{"compound": "IrPtAg2", "space_group": "Pmm2", "method": "revPBE", "remark": "doubtful: it includes the strain energy of another functional's geometry", "energy of mixing from IrAg and PtAg in the P-6m2 structure [meV/atom]": 24.56}
{"compound": "MgCdZn2O4", "space_group": "Pm", "system": "Au_Zn (site 1 of 2), 1 in 8", "method": "DFT-PBE", "lattice constant a [Å]": 5.320, "lattice constant b [Å]": 3.401, "lattice constant c [Å]": 6.014, "mean distance from the doped site to its 4 nearest neighbours [Å]": 2.335, "change in volume per atom [%]": 1.576}
{"compound": "Y2Sc2InN5", "space_group": "C2/m", "system": "neutral Va_N (next to 2 Sc and 4 Y), 30-atom cell, from the pure elements", "method": "DFT (LDA)", "remark": "doubtful: it includes the strain energy of another functional's geometry", "defect formation energy [eV]": 4.32}
{"compound": "NbSiC2", "space_group": "P63mc", "system": "Ga_Si, 25% Ga", "method": "PBE+SOC", "density of states within about 0.4 eV of the Fermi level [states/eV per atom]": 0.336}
{"compound": "Cd2PI", "space_group": "P3m1", "method": "DFT-PBE", "remark": "doubtful: it includes the strain energy of another functional's geometry", "energy of formation [eV per atom]": -0.29}
{"compound": "ordered AlSe0.5S0.5", "space_group": "R3m", "method": "PBEsol+D3", "theoretical smallest direct gap [eV]": 2.293}
{"compound": "Fe3CoB4", "space_group": "Amm2", "system": "neutral C_i, 24-atom cell, from the pure elements", "method": "DFT-r2SCAN", "remark": "doubtful: it includes the strain energy of another functional's geometry", "defect formation energy [eV]": 3.93}
{"compound": "ordered Al0.5In0.5N (11-20) surface", "space_group": "R-3m", "system": "9.2 Å film", "method": "DFT-r2SCAN", "electron affinity [eV]": 4.42}